Simulation summary

an adlayer of C2H5 on Al/Cu-terminated θ-CuAl2(101), 1.41 nm² cell by RPBE//rev-vdW-DF2 (remark: not checked against measurements) -> average formation energy per adsorbate at a coverage of 7.1 nm⁻², relative to gas-phase CH4 and H2 2.13 eV
an adlayer of CuCp on Al/Cu-terminated η2-CuAl(001) (axes b < c < a), 1.23 nm² cell by optB88-vdW//rev-vdW-DF2 (remark: not checked against measurements) -> mean energy of formation per adsorbate from Cu(s), CH4(g) and H2(g) at 0.8 per nm² 5.23 eV, mean energy of formation per adsorbate from Cu(s), CH4(g) and H2(g) at 1.6 per nm² 5.11 eV, mean energy of formation per adsorbate from Cu(s), CH4(g) and H2(g) at 2.4 per nm² 5.11 eV, mean energy of formation per adsorbate from Cu(s), CH4(g) and H2(g) at 3.2 per nm² 5.12 eV, mean energy of formation per adsorbate from Cu(s), CH4(g) and H2(g) at 4.1 per nm² 5.52 eV, mean energy of formation per adsorbate from Cu(s), CH4(g) and H2(g) at 4.9 per nm² 5.74 eV